Calculated properties

## Fe₂MnNi₆Pd₃ in Pmm2, +0.8% biaxial strain in the (001) plane
PBEsol results
longest distance from Mn to its first shell of neighbours: 2.604 Å
strain normal to the (001) plane: -0.907 %

## MnFeNi2 in Cmmm, -1.2% biaxial strain in the (100) plane
PBEsol results
longest distance from Mn to its first shell of neighbours: 2.489 Å
strain normal to the (100) plane: 0.740 %

## MnFe4Co3 in Pm, -0.5% uniaxial strain along [001]
PBEsol results
longest distance from Mn to its first shell of neighbours: 2.446 Å
mean transverse strain: 0.113 %

## CoFeMnPt in Pmmm, -0.5% biaxial strain in the (100) plane
PBEsol results
longest distance from Mn to its first shell of neighbours: 2.573 Å

## CrGeMnP in Cm, -2% uniaxial strain along [100]
PBEsol results
remark: doubtful
longest distance from Mn to its first shell of neighbours: 2.482 Å
mean transverse strain: 0.484 %

## ReMn2Cu3Al6 in C2/m, +1.5% uniaxial strain along [001]
PBE results
longest distance from Mn to its first shell of neighbours: 3.330 Å
mean transverse strain: -0.453 %

## Mn (manganese) in Fmmm, at 10 GPa
PBE results
longest distance from Mn to its first shell of neighbours: 2.801 Å
change in volume: -4.733 %

## BeMnV in Ama2, +1.5% biaxial strain in the (001) plane
PBEsol results
longest distance from Mn to its first shell of neighbours: 2.682 Å
strain normal to the (001) plane: -1.067 %

## CdMnTe₂ in Cmmm, +1% biaxial strain in the (100) plane
PBE results
longest distance from Mn to its first shell of neighbours: 3.023 Å
strain normal to the (100) plane: -0.750 %

## CoFeMnPd in Amm2, +3% biaxial strain in the (001) plane
PBE results
longest distance from Mn to its first shell of neighbours: 3.244 Å
strain normal to the (001) plane: -2.453 %

## MnBr₂ (manganese(II) bromide) in C2/m, at 4.5 GPa
rev-vdW-DF2 results
longest distance from Mn to its first shell of neighbours: 2.625 Å
change in volume: -12.51 %

## FeMnNi₃Pd₃ in Pmmm, +2.4% uniaxial strain along [010]
r2SCAN results
longest distance from Mn to its first shell of neighbours: 2.771 Å
mean transverse strain: -0.812 %